compound; space group; functional; remark; result
CdCN2; I-4m2; DFT (PBEsol); -; "mh* (harmonic average over directions) 0.895 m0; polycrystalline shear modulus in the Voigt-Reuss-Hill approximation 9.52 GPa; Young's modulus (Voigt–Reuss–Hill average) 27.23 GPa; elastic modulus C11 83.28 GPa; elastic modulus C12 24.46 GPa"
cubic ScAlF₆; Fm-3m, no. 225; HSE06 hybrid DFT; doubtful; mh* (harmonic average over directions) 2.879 m0
rhombohedral CsKGaInCl₆; R3, no. 146; optB88-vdW; -; mh* (harmonic average over directions) 1.078 m0
B2NP; I-42d; DFT-LDA; -; mh* (harmonic average over directions) 0.800 m0
monoclinic Pb₄Cd₂Se₃Te₃; Cm, no. 8; DFT (PBEsol); -; "mh* (harmonic average over directions) 0.197 m0; polycrystalline shear modulus in the Voigt-Reuss-Hill approximation 20.81 GPa; Young's modulus (Voigt–Reuss–Hill average) 55.03 GPa; Poisson's ratio (Voigt–Reuss–Hill average) 0.322; aggregate compressional wave velocity VP 3.133 km/s"
tetragonal Ba₄SSe₃; P4/mmm, no. 123; TM; -; mh* (harmonic average over directions) 0.546 m0
monoclinic SrGe₅Te₆; C2/m, no. 12; HSE06 hybrid DFT; doubtful; mh* (harmonic average over directions) 0.152 m0
monoclinic MgGeP₂O₈; C2/m, no. 12; MGGAC; doubtful; mh* (harmonic average over directions) 1.887 m0
Mg3SnSe4; I-42m; rMS-RPBEl; -; mh* (harmonic average over directions) 0.780 m0
tetragonal SrCa₃S₄; P4/mmm, no. 123; r²SCAN+D3(BJ); -; mh* (harmonic average over directions) 0.527 m0
orthorhombic Cs₂Rb₃AgO₂Te; Pmm2, no. 25; r2SCAN meta-GGA; doubtful; mh* (harmonic average over directions) 1.929 m0
cubic SrCaSc₄O₈; F-43m, no. 216; MS1; -; "mh* (harmonic average over directions) 1.655 m0; energy relative to the composition-weighted average of CaSc₂O₄ and SrSc₂O₄ in their Fd-3m forms 3.308 meV atom⁻¹"
SrLiAs; P63/mmc; optB88-vdW; -; "mh* (harmonic average over directions) 0.245 m0; polycrystalline shear modulus in the Voigt-Reuss-Hill approximation 35.10 GPa; Young's modulus (Voigt–Reuss–Hill average) 82.06 GPa; elastic modulus C11 96.44 GPa; elastic modulus C12 17.02 GPa"
RbLi2PBr6; R-3; r2SCAN meta-GGA; -; mh* (harmonic average over directions) 2.912 m0
rhombohedral SrCaBiI; R3m, no. 160; r2SCAN meta-GGA; -; mh* (harmonic average over directions) 0.447 m0
monoclinic HfZr₃O₈; Pm, no. 6; r2SCAN meta-GGA; -; "mh* (harmonic average over directions) 1.176 m0; highest zone-center phonon frequency of the computed cell 694.9 cm-1; energy relative to the composition-weighted average of HfO₂ and ZrO₂ in their Pnma forms 0.268 meV atom⁻¹"
tetragonal B₇N₅P₂; I-4m2, no. 119; GFN1-xTB (tight binding); doubtful; mh* (harmonic average over directions) 0.528 m0
monoclinic Bi₄Te₄SeS; P2/m, no. 10; SCAN+rVV10; doubtful: the gap is so narrow that the bands may be inverted; mh* (harmonic average over directions) 0.110 m0
monoclinic Hf₃TiN₄Br₄; Pm, no. 6; DFT-LDA; -; mh* (harmonic average over directions) 1.162 m0
tetragonal CsCuC₂; P4/mmm, no. 123; HSE06 hybrid DFT; doubtful; mh* (harmonic average over directions) 0.982 m0
monoclinic AuPS₂; Cm, no. 8; rev-vdW-DF2; -; mh* (harmonic average over directions) 0.812 m0
trigonal Cs₃RbNa₂Sb₂; P3m1, no. 156; r2SCAN meta-GGA; doubtful; mh* (harmonic average over directions) 0.939 m0
Ag2SCl6; C2/m; r2SCAN meta-GGA; doubtful; mh* (harmonic average over directions) 2.163 m0
rhombohedral Mg₃Hg₂Te₅; R3m, no. 160; r2SCAN meta-GGA; -; mh* (harmonic average over directions) 0.195 m0